LaTaO4 [C2/m], (110) surface, 7.7 Å film by GGA-PBEsol -> surface energy 0.46 J/m²
SiGe2 [C2221] by r²SCAN -> average bond length from Si to its 4 closest atoms 2.435 Å
ordered Sn1.5GeSi0.5N4 [Pm], C_N (site 8 of 8), 6.25% C-doped by GGA-PBEsol -> total magnetic moment per cell 0.999 μ_B, largest single-site spin moment (m_max) 0.341 μ_B
YRu3AlSi [P-6m2], Sc substituting for Y, 1 in 6 by GGA-PBEsol -> substitution energy E_sub 0.69 eV
Al2CTe (11-20) [R3m], film 7.3 angstroms in thickness by HSE06@PBE -> theoretical direct band gap 1.658 eV
CaMg2Sb2, (0001)-oriented slab, about 8 Å thick, with lead in place of the outermost magnesium by GGA-PBE -> conduction band minimum below the vacuum level 3.17 eV
YNiSb [F-43m] by SevenNet-l3i5 (machine-learned potential) -> bulk modulus B 102 GPa
Nb2AlC MAX phase, Al_C×, simulation box of 32 atoms by GGA-PBEsol -> average outward displacement of the defect's nearest neighbors 0.184 Å, greatest distance moved by any host atom 0.189 Å
Tl2VCS [P-6m2], (11-20) surface, 6.8 Å film by DFT-LDA -> work function φ 3.72 eV
Si4GeC3 [P-43m] by r²SCAN -> density ρ 3.627 g/cc, mean nearest-neighbour distance 1.995 Å, lattice parameter along the a axis 4.660 Å, average bond length from C to its 4 closest atoms 1.966 Å, average bond length from Ge to its 4 closest atoms 2.195 Å
ordered Ge0.5Si0.5O2 [Cmmm], v_Si×, supercell size: 24 atoms, reference: pure elements by r²SCAN -> E_form 15.13 eV
PtAu, (110) film, about 12 Å thick ({100} on the underlying cubic axes), with Pd for the outermost Au by PW91 -> theoretical band-gap energy 0.00 eV